According to r2SCAN+rVV10, the etch step HCl(g) → Cl (on 1 Ta) + H (on 1 N) (HCl splitting its H-Cl bond, starting over Ta and N) on bare cubic TaN(100), distorted (1.54 nm² cell) (remark: not checked against measurements; its electronic state is in doubt; the ideal slab's distortion is peculiar to this cell) has a product energy with respect to the separated reactants of -2.28 eV.